First-principles data

diamond cubic Si (Fd-3m), interstitial C next to interstitial H, charge 0, C1 symmetry, local vibrational mode: the 5th highest of 7 | DFT-r2SCAN | mode frequency (harmonic) 725 1/cm | harmonic wavenumber ν̃ with the defect's carbon-12 atom replaced by carbon-13 706 1/cm
β-Si3N4(0001) with 6.0 NH2 and 6.0 NH per nm², band of the antisymmetric Si-N stretch of NH bonded to two Si (mixed with the bend of NH bonded to two Si; motion of the slab's own bonds; 9 modes per cell), 1.5 nm² cell | r²SCAN+rVV10 (remark: such values missed their lab check in r2SCAN+rVV10) | mean harmonic wavenumber weighted by IR intensity 953 1/cm
hydroxylated tetragonal SrTiO3(001), SrO-ended, with 3.3 OH that bridge two Sr and 3.3 lattice OH per nm², band of the O-H stretch of hydrogen-bonded OH bonded to two Sr and Ti (4 modes per cell), 1.2 nm² supercell | rev-vdW-DF2 (remark: such values missed their lab check in r2SCAN+rVV10; the real surface's full reconstruction is left out) | mean harmonic wavenumber weighted by IR intensity 2685 1/cm
wurtzite zinc(II) oxide, S on the O site complexed with interstitial H (S(O)–Hᵢ), charge +1, Cs symmetry, local vibrational mode: the highest of 4 found about its light atoms, mainly a stretch of O-H | PBEsol at r²SCAN's lattice (remark: further local modes may be missing) | mode frequency (harmonic) 3292 1/cm
α-cristobalite SiO2(101) with 4.9 single silanols per nm², band of the O-H stretch of hydrogen-bonded OH bonded to Si (the higher in wavenumber of 2 such; one mode per cell) at the reacting site after the step O-H* + Mo(NtBu)2(NMe2)2 → O-Mo(NtBu)2(NMe2)* + HNMe2, 1.6 nm² cell | r²SCAN+rVV10 (remark: such values missed their lab check in r2SCAN+rVV10; the product may have lower forms) | harmonic normal-mode frequency 3608 1/cm | harmonic frequency with H replaced by D 2629 1/cm
gaseous OsOCl2⁻, doublet, anion of: dichlorooxoosmium | ωB97X-D3(BJ) | mode 1 harmonic frequency (6 modes sorted low to high) 96 1/cm | mode 2 harmonic frequency (6 modes sorted low to high) 118 1/cm | mode 3 harmonic frequency (6 modes sorted low to high) 191 1/cm | mode 4 harmonic frequency (6 modes sorted low to high) 353 1/cm | mode 5 harmonic frequency (6 modes sorted low to high) 374 1/cm | mode 6 harmonic frequency (6 modes sorted low to high) 1038 1/cm
gaseous RhOI2, name: diiodooxorhodium | ωB97X-D3(BJ) | mode 1 harmonic frequency (6 modes sorted low to high) 56 1/cm | mode 2 harmonic frequency (6 modes sorted low to high) 74 1/cm | mode 3 harmonic frequency (6 modes sorted low to high) 174 1/cm | mode 4 harmonic frequency (6 modes sorted low to high) 223 1/cm | mode 5 harmonic frequency (6 modes sorted low to high) 299 1/cm | mode 6 harmonic frequency (6 modes sorted low to high) 1044 1/cm
gaseous Nb(NH2), name: amidoniobium | ωB97X-D3(BJ) | mode 1 harmonic frequency (6 modes sorted low to high) 528 1/cm | mode 2 harmonic frequency (6 modes sorted low to high) 535 1/cm | mode 3 harmonic frequency (6 modes sorted low to high) 659 1/cm | mode 4 harmonic frequency (6 modes sorted low to high) 1563 1/cm | mode 5 harmonic frequency (6 modes sorted low to high) 3526 1/cm | mode 6 harmonic frequency (6 modes sorted low to high) 3616 1/cm